{"compound": "InGaZnO₄ quenched into the amorphous state at 270 K ps⁻¹", "system": "Ga atom (bonded to 4 O at 1.81 to 1.94 Å), melt-quench model no. 5, without defects", "method": "r²SCAN", "remark": "such values missed their lab check; a learned potential made the glass", "quadrupole coupling C_Q of ⁷¹Ga [MHz]": -24.4, "field-gradient asymmetry η": 0.85}